* GeHfPd₅ (P4/mmm, #123): r2SCAN ε′(633 nm) 12, dielectric loss factor ε″ at 633 nm wavelength 36
* CHf₃N₂ (P3̄m1, #164): r2SCAN ε′(633 nm) -7.7, dielectric loss factor ε″ at 633 nm wavelength 1.6
* Ga₂Ge₄Sr₃ (C2/m, #12): r2SCAN ε′(633 nm) 14, dielectric loss factor ε″ at 633 nm wavelength 18
* GdPdP (P63/mmc): r2SCAN ε′(633 nm) 5.2, dielectric loss factor ε″ at 633 nm wavelength 20
* Ba2In2Bi5 (P4/mmm): r2SCAN+rVV10 ε′(633 nm) -9.5, dielectric loss factor ε″ at 633 nm wavelength 19
* Ag₂AuBaZn (Imm2, #44): r2SCAN ε′(633 nm) -11, dielectric loss factor ε″ at 633 nm wavelength 13
* La3Pd4Si2 (C2/m): r2SCAN ε′(633 nm) -0.44, dielectric loss factor ε″ at 633 nm wavelength 14
* AuP₄Sn₅ (I4/mmm, #139): r2SCAN ε′(633 nm) -15, dielectric loss factor ε″ at 633 nm wavelength 32
* Ir₂Sr₃Zn₄ (C2/m, #12): r2SCAN ε′(633 nm) -3.5, dielectric loss factor ε″ at 633 nm wavelength 15
* Cu₆Sn₂Sr (P4/mmm, #123): r2SCAN ε′(633 nm) -9.3, dielectric loss factor ε″ at 633 nm wavelength 17
* La8CoNiIr2 (Cmmm): r2SCAN ε′(633 nm) -6.4, dielectric loss factor ε″ at 633 nm wavelength 17
* CoRh2InB (P4/mmm): r2SCAN ε′(633 nm) -2.5, dielectric loss factor ε″ at 633 nm wavelength 29